Crystal & Space group & Method & Remark & Result \\
\hline
Zn$_3$CoO$_4$ & P3m1 & r²SCANh & - & largest atomic moment 2.45 μB; magnetisation 0.00 T; lead of parallel spins over the best other order -51 meV per magnetic atom \\
Mo2O5 & C2/c & r²SCAN+U & - & largest atomic moment 1.51 μB \\
GdZrO4 & P1 & DFT (r2SCAN) & the magnetic order is undecided & largest atomic moment 6.86 μB; magnetisation 0.00 T; lead of parallel spins over the best other order -2 meV per magnetic atom \\
Fe$_4$As$_2$O$_9$ & P321 & r²SCAN+U+rVV10 & - & largest atomic moment 3.93 μB; magnetisation 0.00 T; lead of parallel spins over the best other order -136 meV per magnetic atom \\
Pt$_7$Al$_3$O$_6$ & P$\bar{3}$m1 & DFT (r2SCAN) & the magnetic order is undecided & largest atomic moment 0.31 μB; magnetisation 0.05 T; size of the spin polarisation at Fermi level 21 %; lead of parallel spins over the best other order 0.0 meV per magnetic atom \\
Ti3Pt5 & Amm2 & DFT (r2SCAN) & - & largest atomic moment 0.36 μB; magnetisation 0.00 T; size of the spin polarisation at Fermi level 0.00 %; lead of parallel spins over the best other order -4.5 meV per magnetic atom \\
NiVTeS$_3$ & P4mm & r²SCAN+rVV10 & - & largest atomic moment 1.72 μB; magnetisation 0.09 T; size of the spin polarisation at Fermi level 38 %; lead of parallel spins over the best other order -132 meV per magnetic atom \\
NiFeVO$_5$ & C2/c & r²SCAN+U & - & largest atomic moment 3.96 μB; magnetisation 0.00 T; lead of parallel spins over the best other order -77 meV per magnetic atom \\
MnCrOF$_2$ & P$\bar{1}$ & r²SCAN+U & - & largest atomic moment 4.13 μB; magnetisation 0.00 T; lead of parallel spins over the best other order -91 meV per magnetic atom \\
FeInO$_3$ & C2/m & DFT (r2SCAN) & - & largest atomic moment 3.62 μB; magnetisation 0.00 T; lead of parallel spins over the best other order -189 meV per magnetic atom \\
Mg$_3$VO$_4$ & Cmmm & hybrid DFT (HSE06) & - & largest atomic moment 2.20 μB; magnetisation 0.00 T; lead of parallel spins over the best other order -145 meV per magnetic atom \\
ZrTaV$_2$Se$_6$ & P$\bar{3}$c1 & r²SCAN+rVV10 & - & largest atomic moment 1.91 μB; magnetisation 0.00 T; size of the spin polarisation at Fermi level 0.00 %; lead of parallel spins over the best other order -17 meV per magnetic atom \\